Simulation summary

Formula, Space group, Case, Functional, Wavenumber of the lowest-lying optical phonon at the Brillouin zone centre (negative if imaginary) [cm^-1]
Cs₂F₆NaZn, No. 225, at 4 GPa, PBEsol, 84.37
InGa3Se4Te2, Cm, -, r2SCAN, 40.04
Zr2V3Ir, R-3m, -, MACE-MPA-0 (machine-learned potential), 72.36
BaTa2P2, I4/mmm, -, PET-OMat-S (machine-learned potential), 79.45
CrNb₆, No. 12, -0.5% uniaxial strain along [100], SevenNet-l3i5 (machine-learned potential), 83.46
CGaNbSc₂, No. 123, -, PBEsol, 116.8
Cu₂HgS₄Sn, No. 121, +0.75% biaxial strain in the (001) plane, MACE-MPA-0 (machine-learned potential), 45.57
Ba₂LaNbO₆, No. 12, -2% uniaxial strain along [100], PBEsol, 65.74